First-principles data

Na2Zn(SO4)2·4H2O (P21/c) by r2SCAN+SOC → valence spin splitting 0.00 meV, valence spin splitting coefficient α 0.00 eV Å, conduction spin splitting 0.00 meV, conduction spin splitting coefficient α 0.00 eV Å
Cu2RuGa (P4/mmm) by r²SCAN → resistivity times mean free path along worst axis 14.7 ×10⁻¹⁶ Ω m², spin polarisation of current 31 %
Cu<sub>2</sub>MoO<sub>4</sub>(SeO<sub>3</sub>) (P2<sub>1</sub>/c) by r2SCAN+U+rVV10 → energy above hull 19 meV/atom, density 4.69 g/cm³; vs expt.: density 4.607 g/cm³ (calculated from unit cell, X-ray)
W2TeSe3 (P-6m2) by r2SCAN+rVV10 → electrons per atom (filled shells, Se 4p) 4.3, band centre from the valence band top (filled shells, Se 4p) -4.00 eV